Calculated properties

crystal; system; functional; remark; equilibrium defect charge for any Fermi-level position within the band gap of monolayer WSe₂ [e]
O dangling bond (backed by two Hf) with F in place of the O near the interface of amorphous HfO2 on monolayer WSe2; 1.1 Å into the amorphous HfO2 from interface 1; r2SCAN+rVV10; "one site in one model; shallow levels aren't counted"; 0.00
O dangling bond with a single Al back neighbor near the interface of an amorphous Al₂O₃ film on monolayer WSe₂; 1.0 Å into the amorphous Al2O3 from interface 2; r2SCAN+rVV10; "one site in one model; shallow levels aren't counted; a nearby site is lower; a lower state of another sort isn't counted; the defect moves or rebonds away from this site"; -1